Computed values

* LiFeN (lithium iron nitride) (Pnma, #62): a learned potential, on a structure that the potential relaxed and DFT didn't MLIP-relaxed volume (no DFT relaxation) 9.74 Å3/atom, formation energy from a machine-learning potential on its own relaxed structure without DFT relaxation -0.267 eV per atom, ΔE_MLIP vs. competing phases (MLIP-relaxed, not DFT-relaxed) 48 meV atom⁻¹
* Na3TaSe4 (sodium tantalum selenide) (I-43m, #217): HSEsol ΔEf -1.08 eV per atom
* Ge4LiMn6Si2 (P6/mmm, #191): DFT (PBE) maximum local moment m_max 2.05 μB, net magnetization 0.80 T, magnitude of the spin polarization at the Fermi level 33 %, energy of the lowest non-ferromagnetic order relative to the ferromagnetic state 22 meV per magnetic atom
* Cu3NiS4 (copper nickel sulfide) (I-42m, #121): DFT (PBEsol) density 4.76 g/cm3, density of states at the Fermi energy 0.77 per eV per atom